With r2SCAN+rVV10, we obtain for a free-standing (101) film of 5 cation layers cut from tetragonal (P42/nmc) HfO2 (indexed on a 3.6 × 3.6 × 5.2 Å cell, at +1.5% biaxial strain, bare) (remark: not checked against measurements; it may have no barrier to the lower form; only metastable) a mean surface M–(μ_2-O) bond distance of 2.02 angstrom, an average Bader charge of 2-fold coordinated surface O of -1.28 e, a mean surface M–(μ_3-O) bond distance of 2.15 angstrom, an average Bader charge of 3-fold coordinated surface O of -1.34 e, a mean surface M–(μ_4-O) bond distance of 2.22 angstrom and an average Bader charge of 4-fold coordinated surface O of -1.34 e.
Calculations on a free-standing (001) film of 6 cation layers cut from polar orthorhombic (Pca21) Hf0.5Zr0.5O2 (polar axis c, Hf and Zr in alternate planes, in-plane lattice relaxed, with areas as cut, with 1 × (OH⁻ added on the positive face and H⁺ added on the negative face) per 26 Å² cell) with r2SCAN+rVV10 (remark: not checked against measurements) yield a mean bond length of oxygen with 2 cation neighbours on the negatively polarised face of 2.00 angstrom, an avg. O Bader charge (bound to 2 cations, negative polar face) of -1.24 e, a mean bond length of oxygen with 3 cation neighbours on the negatively polarised face of 2.16 angstrom, an avg. O Bader charge (bound to 3 cations, negative polar face) of -1.35 e, an average bond length of OH coordinated to 2 cations on the negatively polarized surface of 2.19 angstrom and an average Bader charge of OH coordinated to 2 cations on the negatively polarized surface of -0.68 e.